DFT results

With r2SCAN, we obtain for Cr2AgScO8 in I-4m2 (under 7.5 GPa pressure) a cell volume per atom of 12 Å³/atom.
With MACE-MPA-0 (machine-learned potential), we obtain for Sr2Ni2Si5Ge in Amm2 (at 6 GPa) (remark: without LO-TO splitting) a highest Γ-point phonon frequency of 368 cm-1.
Calculations on In5Al3P5As3 in P3m1 with HSE06 yield a calculated minimum direct band gap of 1.462 eV.
Calculations on Ta2La4Na2S11O in P1 with MACE-MPA-0+D3(BJ) (machine-learned potential) yield a B0 of 61 GPa.
With PET-OMat-S (machine-learned potential), we obtain for RhIrMoV in Pmmm a formation energy from the elements of -0.3 eV atom⁻¹.
Calculations on CsRbNa2BrCl3 in Cm with r²SCAN+rVV10 yield a calculated band gap of 4.6 eV.
With PBEsol, we obtain for Ag4V in C2/m a formation energy from the elements of 0.2 eV atom⁻¹.
With TASK, we obtain for InBi in F-43m an average DOS within approximately ±0.4 eV of the Fermi level of 0.061 states/eV per atom.
With PBEsol, we obtain for AuTiSc2C in P4/mmm (under 4 GPa pressure) (remark: without LO-TO splitting) a highest Γ-point phonon frequency of 566 cm-1.
Calculations on Zn4BeSeTe4 in Imm2 with r2SCAN yield a frequency of the lowest Γ-point optical mode (negative values denote imaginary frequencies) of 46.14 cm-1, an orientationally averaged electronic relative permittivity εr,∞ of 7.394 and a direction-averaged n(0) of 2.719.
With r²SCAN-L, we obtain for TaHfGe in Ima2 a calculated band gap of 0.0 eV.
Calculations on Mo3Nb2Hf in Cmmm (lattice fixed to that of TaNb2Mo3) with mBEEF yield an average DOS within approximately ±0.2 eV of the Fermi level of 0.826 states/eV per atom.
Calculations on MgTi2 in Cmcm with r2SCAN yield a formation energy from the elements of 0.2 eV atom⁻¹.
Calculations on K2HOCl in P21/m (+2% uniaxial strain along [001], other dimensions held) with r2SCAN yield an energy relative to the unstrained structure of 1.023 meV per atom and a uniaxial stress σ (positive in tension) of 0.774 GPa.
Calculations on Cu2ThSr2S5 in C2/m with rev-vdW-DF2 yield a cell volume per atom of 22 Å³/atom.
With WC, we obtain for RbTaF6 in Fm-3m (+2% uniaxial strain along [001]) a calculated minimum direct band gap of 6.566 eV.